First-principles data

At the Boltzmann equation in PET-MAD, on a structure that the potential relaxed and DFT didn't level, orthorhombic Ba11GaAs9 (Iba2) (temperature: 300) shows a coherence fraction κC/κL at room temperature (MLIP, BTE) of 46.49 %, a MLIP-BTE ratio of four-phonon to total scattering for heat-conducting modes at room temperature of 10.2 %, a Λ at κ_cum/κL = 0.5 (MLP-based phonon BTE, 300 K) of 22.7 nm, a BTE-calculated a-axis lattice thermal conductivity κL at room temperature using a machine learning potential (MLP) of 0.49 W/m·K, a b-axis lattice thermal conductivity at room temperature (machine-learned interatomic potential, phonon BTE) of 0.44 W/m·K and a c-axis phonon thermal conductivity κph at room temperature (Boltzmann transport equation, MLFF) of 0.47 W/m·K. At the r²SCAN level, monoclinic HfPd2Au3(100) (C2/m) shows a surface energy per unit area of 1.20 J/m2.